First-principles data

At the r²SCAN level, DyRhBi [P-62m] (remark: 4f levels left out) shows a calculated E_g (with SOC) of 0.00 eV.

At the r²SCAN on a learned potential's paths level, boron diffusion via vacancies in BaCo2B2 [I4/mmm] (path: the easiest that leads in all three directions) shows a migration energy for three-dimensional diffusion of 5.74 eV.

At the r²SCAN with HSE06 band edges level, V on Zn's site in Zn3BeSe4 [I-42m] (site 4d at 0 0.5 0.25, in the growth that favours it most) shows a ΔH_f (E_F = E_VBM + E_g/2) of 1.24 eV.

According to HSE06, Cd on In's site next to Sn on In's site in zinc-blende InP [F-43m] (remark: shallow levels aren't counted) has a charge state with the lowest formation energy at every E_F in the gap of 0 e.

At the r²SCAN level, the (111) surface of Nd4MgIr [F-43m] (outermost layer half a plane of Nd, subsurface Nd) shows an E_vac − E_F of 2.63 eV.

According to r²SCAN, the (130) surface of V4SiC2 [Cmcm] (ending in Si over V) has a γ_surf of 2.00 J m-2.

At the r²SCAN level, the (001) surface of YIrSi2 [Immm] (ending in YSi2 over 2 Ir) shows a mean of the two principal surface stresses (tension positive) of 3.0 N/m.

At the HSE06 level, the (10-2) surface of NdNiB5O10 [P21/c] (outermost layer O, subsurface Nd, from the bulk band edges) (remark: 4f levels left out) shows an ionization potential of 6.78 eV.

At the r²SCAN+rVV10 level, the (010) surface of C16H26Cu2N4O12 [P-1] (outermost layer H (out of H2O), subsurface half a plane of H, C, HO (out of H2O) and H, from the bulk band edges) shows an E_vac − E_CBM of 3.50 eV.

According to r²SCAN+rVV10, a random alloy of Bi1.467Sb0.533Te3 [R-3m] has an average nearest-neighbor distance d(Bi–Te) of 3.15 Å and an average nearest-neighbor distance d(Sb–Te) of 3.10 Å.

According to r²SCAN with HSE06 band edges, a zinc vacancy in calcite-type ZnCO3 (remark: further charges may be stable) has a ZPL of the conduction-band-to-defect transition (initial charge state -1) of 4.21 eV, a d_FC (electron capture, initial charge state -1) of 1.24 eV, an avg. phonon energy (e⁻ capture at q = -1) of 102 meV, a lower bound to the Huang-Rhys S factor for electron capture at a centre in charge state -1 of 12.2, a classical activation energy for non-radiative electron capture by a centre of charge -1 of 1.77 eV and an emission maximum assuming radiative electron capture by a center of charge -1 of 2.97 eV.

According to r²SCAN, the (010) surface of SrSeO3 [P21/m] (outermost layer O, subsurface SrSeO, from the bulk band edges) has an E_vac − E_CBM of 2.46 eV.

At the r²SCAN level, the (001) surface of TlBaVO4 [Pnma] (outermost layer Ba, subsurface 2 O, from the bulk band edges) shows an ionization potential of 4.76 eV.

According to r²SCAN, a fluorine–nitrogen defect pair (F(i)–N(O)) in InGaZnO4 [P2/m] (ordered alloy phase) (remark: N_O–F_i(0) can rearrange into a lower defect; the host may rearrange around N_O–F_i(0); N_O–F_i can rearrange into a lower defect) has a transition level ε(−/0) measured from the VBM of 1.11 eV.

According to r²SCAN+rVV10 with HSE06 band edges, nitrogen substituting for selenium in Ca2Bi2Se5 [P-3m1] (2d (1/3, 2/3, z) with z = 0.41) (remark: further charges may be stable) has a transition level ε(−/0) measured from the VBM of 0.06 eV and a transition level ε(−/0) measured down from the CBM of 1.38 eV.

According to HSE06, an arsenic self-interstitial in cubic Mg3As2 [Ia-3] (remark: further charges may be stable) has a transition level ε(2+/3+) measured from the VBM of 0.46 eV, a transition level ε(2+/3+) measured down from the CBM of 1.59 eV, a transition level ε(+/2+) measured from the VBM of 0.48 eV, a transition level ε(+/2+) measured down from the CBM of 1.57 eV, a transition level ε(0/+) measured from the VBM of 0.74 eV and a transition level ε(0/+) measured down from the CBM of 1.31 eV.

At the HSE06 level, oxygen substituting for phosphorus in HgPbP14 [Pnma] (Wyckoff position 8d at (0.14, 0.05, 0.14)) shows a transition level ε(−/+) measured from the VBM of 1.55 eV and a transition level ε(−/+) measured down from the CBM of 0.49 eV.

At the r²SCAN with HSE06 band edges level, an oxygen self-interstitial in pyrochlore La2Hf2O7 (remark: further charges may be stable) shows a number of unpaired electrons in the +1 charge state of 1, a number of unpaired electrons in the 0 charge state of 0.00 and a number of unpaired electrons in the -2 charge state of 0.00.

According to r²SCAN, the (121) surface of GdScS3 [Pnma] (outermost layer S, subsurface 2 S) has a local magnetic moment of the topmost Gd atoms of 6.96 Bohr magnetons.

According to r²SCAN, the (100) surface of Pd2RhTe4 [C2/m] (outermost layer Pd, subsurface Te) has a mean of the two principal surface stresses (tension positive) of -0.2 N/m.

At the r²SCAN with HSE06 band edges level, Bi vacancy in BiIrSe [P213] (in the growth that favours it most) shows a ΔH_f (E_F = E_VBM + E_g/2) of 3.61 eV.

At the r²SCAN+rVV10 with HSE06 band edges level, a silver vacancy in AgMg2GaTe4 [I-42m] (under the most favorable growth conditions for the defect) (remark: further charges may be stable) shows a formation energy at the VBM for charge state 0 of 1.05 eV and a formation energy at the VBM for charge state -1 of 1.28 eV.

At the HSE06 level, sulfur substituting for fluorine in BaWTeO5F2 [P21/c] (4e Wyckoff site, (x, y, z) = (0.0, 0.67, 0.97)) (remark: further charges may be stable) shows a transition level ε(+/3+) measured from the VBM of 1.44 eV, a transition level ε(+/3+) measured down from the CBM of 3.09 eV, a transition level ε(−/+) measured from the VBM of 2.29 eV and a transition level ε(−/+) measured down from the CBM of 2.25 eV.

At the r²SCAN level, the (10-1) surface of Ca2Nb2O7 [P21] (ending in O over O and Ca) shows a position of filled surface states above the valence band edge of 0.71 eV and a mean of the two principal surface stresses (tension positive) of 0.2 N/m.

According to r²SCAN+rVV10 with HSE06 band edges, C10H14N8O4S2 [P21/c] has an n-type Fermi-level limit below the conduction band edge of 2.86 eV.

At the r²SCAN with HSE06 band edges level, interstitial hydrogen in cubic BAs (under the most favorable growth conditions for the defect) shows a formation energy at the VBM for charge state +1 of 2.42 eV, a formation energy at the VBM for charge state 0 of 3.05 eV and a formation energy at the VBM for charge state -1 of 4.13 eV.

According to r²SCAN+rVV10 with HSE06 band edges, lanthanum substituting for bismuth in alpha-Bi2O2(SeO3) [Aem2] (Wyckoff 8d, x = 0.11, y = 0.09, z = 0.47, optimal growth conditions for forming this defect) (remark: Its formation energy is below zero at every Fermi level, so either the crystal takes up this defect in bulk, or a competing phase that would limit it isn't listed) has a ΔH_f (E_F = E_VBM + E_g/2) of -0.12 eV.

At the HSE06 level, the (010) surface of YCuO3 [Pbcm] (outermost layer YO2, subsurface Cu, from the bulk band edges) shows an E_vac − E_CBM of 4.44 eV.

At the r²SCAN level, the Al–Cr exchange defect in Cr2Al [I4/mmm] (charge: 0) shows a swap energy ΔE_swap for two nearby atoms of 0.43 eV.

At the r²SCAN with HSE06 band edges level, wurtz-stannite Li2CdSiS4 shows a p-type doping limit above the VBM of 0.96 eV and an n-type Fermi-level limit below the conduction band edge of 1.06 eV.

At the HSE06 level, the (100) surface of In3Al5O12 [Ia-3d] (outermost layer half a plane of InAl, subsurface 2 O, from the bulk band edges) shows an E_vac − E_CBM of 4.03 eV.

At the r²SCAN with HSE06 band edges level, Li4Ca(BO3)2 [Pnnm] (remark: only lower bounds) shows a p-type doping limit above the VBM of 1.11 eV and an n-type Fermi-level limit below the conduction band edge of 1.14 eV.